We ran ωB97M-V//r2SCAN+rVV10 on the reaction SiH3Me → SiH2Me* + H* (opening one of the surface's Si-Si bonds; SiH3Me = methylsilane) on Si(100)-(2×1):H with one H per dimer atom (A = 1.18 nm² per cell) (remark: r2SCAN+rVV10 missed its lab check on barriers) and found that its barrier height measured from the adsorbed state is 2.37 eV and its transition-state energy relative to the separated reactants is 2.04 eV. We ran HSE06-D3(BJ)//r2SCAN+rVV10 on the etch step (*O)3SiH + HF(g) + H2O(g) → (*O)2SiHF + *OH + H2O(g) (HF breaking the Si-O back bond, with H2O as the proton's relay) on α-cristobalite SiO2(101) with 4.9 single silanols per nm² (1.63 nm² cell) (remark: r2SCAN+rVV10 missed its lab check on barriers) and found that its barrier height ΔE‡ above the adsorbed pre-reaction complex is 1.25 eV, its transition-state energy relative to the separated reactants is -0.04 eV and its reverse barrier height measured from the adsorbed product state is 0.37 eV.